DFT results

lithium lanthanum titanium oxide LiLaTi2O6 (space group Pmm2, No. 25); hybrid DFT (HSE06); calculated minimum direct band gap: 3.673 eV
TaCu3As2I2 (space group Cmm2, No. 35), +0.75% biaxial strain in the (010) plane; WC; calculated minimum direct band gap: 0.830 eV
W2Se3Te (space group P3m1), at 4 GPa; PBE0@PBE; calculated minimum direct band gap: 2.407 eV
NbVMoO8 (space group Cm), +1% uniaxial strain along [001]; DFT-PBEsol; calculated minimum direct band gap: 1.579 eV
TiLaSbO6 (space group P312, No. 149); GW (G₀W₀@PBE); calculated minimum direct band gap: 4.733 eV
14H-SiC (space group P3m1, No. 156), at 5 GPa; PBE0@PBE; calculated minimum direct band gap: 4.629 eV; vs measured: SiC (cubic, F-43m) at ambient pressure: smallest direct gap = 6.0 eV (300 K)
aluminum tantalum oxide AlTaO4 (space group Cmc21, No. 36), +2.25% biaxial strain in the (001) plane; DFT-PBEsol; calculated minimum direct band gap: 2.722 eV
scheelite-type SiZrO4, at 3 GPa; DFT-PBEsol; calculated minimum direct band gap: 4.392 eV
tin platinum sulfide SnPt2S6 (space group P-3m1, No. 164), -1% biaxial strain in the (0001) plane; hybrid DFT (HSE06); calculated minimum direct band gap: 1.769 eV
lanthanum yttrium gallium oxide LaYGa2O6 (space group P4/mmm, No. 123), at 6 GPa; HSE06@PBE; calculated minimum direct band gap: 4.950 eV
CaSrNCl (space group R3m, No. 160); DFT-PBEsol; calculated minimum direct band gap: 2.123 eV
CaF2 (space group Fm-3m); GW (G₀W₀@PBE); calculated minimum direct band gap: 11.30 eV; vs measured: smallest direct gap = 11.7 eV (fluorite, single crystal, Γ15-Γ1 interband transition, above exciton peak, reflection spectra)